{"compound": "V8W", "space_group": "I4/mmm", "system": "(101) surface, 8.5 Å film", "method": "HSE", "work function [eV]": 3.8}
{"compound": "AgNiPd3Sn", "space_group": "#160", "method": "r²SCAN", "formation energy [eV/atom]": 0.0}
{"compound": "SrCa5O6", "space_group": "#12", "system": "(010) surface plane, slab thickness = 15.4 Å", "method": "GGA-PBEsol", "surface energy [J/m2]": 1.7}
{"compound": "CdSnO2", "space_group": "#11", "system": "(001) surface plane, slab thickness = 15.3 Å", "method": "GGA-PBEsol", "electron affinity [eV]": 4.3}
{"compound": "α-SnO", "system": "Co_{Sn}, 1/16 substitution", "method": "rVV10", "remark": "doubtful: the run may have ended in a false, metastable or unconverged electronic or spin state", "density of states within about 0.4 eV of the Fermi level [states/eV per atom]": 0.110, "spin polarisation near the Fermi level [%]": -81.57, "net spin moment of the cell [μB]": 1.005, "largest spin moment on one atom [μB]": 0.870}
{"compound": "Au3Ag2", "space_group": "#83", "system": "neutral V_{Au} (next to 8 Ag and 4 Au), supercell of 30 atoms", "method": "GGA-PBEsol", "density of states within about 0.4 eV of the Fermi level [states/eV per atom]": 0.259}
{"compound": "Mo2S3Te", "space_group": "#164", "system": "Se_{Te}, 1/6 substitution", "method": "HSE06+D3(BJ)", "remark": "doubtful: it includes the strain energy of another functional's geometry", "substitution energy [eV]": -1.0}
{"compound": "Co3Sn4", "space_group": "#166", "method": "PET-OMat-S (machine-learned potential)", "lowest optical phonon at the zone centre (negative if imaginary) [cm⁻¹]": 88.57}
{"compound": "ZrSnSe4", "space_group": "Pmn21", "system": "sheet, 2 layers", "method": "r²SCAN", "density of states within about 0.2 eV of the Fermi level [states/eV per atom]": 0.167}
{"compound": "AgZnIn", "space_group": "#156", "method": "HSE03", "theoretical band gap [eV]": 0.0}
{"compound": "NbMo3S2Se6", "space_group": "#156", "system": "neutral Mo_{i}, 36-site supercell, all Δμ = 0 relative to the elemental phases", "method": "LDA", "remark": "doubtful: it includes the strain energy of another functional's geometry", "formation energy [eV]": 0.9}
{"compound": "In3Al3PSb5", "space_group": "#156", "system": "neutral Sb_{In} (next to 4 Sb), 36-site supercell, all Δμ = 0 relative to the elemental phases", "method": "GGA-PBEsol", "remark": "doubtful: it includes the strain energy of another functional's geometry", "formation energy [eV]": 1.3}
{"compound": "stishovite (SiO2)", "space_group": "#136", "system": "neutral V_{Si}, supercell of 24 atoms", "method": "r²SCAN", "mean outward shift of the defect site's first shell of neighbours [Å]": 0.116, "largest shift of a host atom [Å]": 0.140}
{"compound": "CoCuAl2", "space_group": "#225", "system": "(110) surface plane, slab thickness = 4.1 Å", "method": "LDA", "density of states within about 0.2 eV of the Fermi level [states/eV per atom]": 0.878}
{"compound": "PdNi5", "space_group": "#164", "method": "SevenNet-l3i5 (machine-learned potential)", "formation energy [eV/atom]": 0.1}
{"compound": "IrNiSi4", "space_group": "R-3m", "method": "r²SCAN", "density of states within about 0.2 eV of the Fermi level [states/eV per atom]": 0.184}